Computed values

3C-SiC in F-43m, cubic, (110) surface, 9.3 Å film, hydrogen-capped by rSCAN (remark: doubtful: it includes the strain energy of another functional's geometry) => surface energy relative to the bulk and H2 molecules -0.113 J/m²
SiGe in R3m, (11-20) surface, 6.0 Å film, hydrogen-capped by DFT-PBE => surface energy relative to the bulk and H2 molecules 0.230 J/m²
diamond-cubic Ge in Fd-3m, (111) surface, 9.9 Å film, hydrogen-capped by DFT-PBE => surface energy relative to the bulk and H2 molecules 0.307 J/m²
Si, (001) surface, 5.4 Å film, hydrogen-capped by DFT-PBEsol => surface energy relative to the bulk and H2 molecules 0.485 J/m²
SnSi2 in Imma, orthorhombic, (100) surface, 8.1 Å film, hydrogen-capped by DFT-r2SCAN => surface energy relative to the bulk and H2 molecules 0.116 J/m²
hexagonal diamond Sn in P63/mmc, (10-10) surface, 4.0 Å film, hydrogen-capped by DFT-PBE => surface energy relative to the bulk and H2 molecules 0.291 J/m²
lonsdaleite (C), (10-11) surface, 4.8 Å film, hydrogen-capped by PET-MAD-S 1.6+D3(BJ) (machine-learned potential) => surface energy relative to the bulk and H2 molecules -0.704 J/m²
SnGe in Pmma, orthorhombic, (001) surface, 12.3 Å film, hydrogen-capped by MACE-MPA-0 (machine-learned potential) => surface energy relative to the bulk and H2 molecules 0.708 J/m²
Sn2GeSi in R3m, rhombohedral, (11-20) surface, 4.3 Å film, hydrogen-capped by RPBE (remark: doubtful: it includes the strain energy of another functional's geometry) => surface energy relative to the bulk and H2 molecules 0.320 J/m²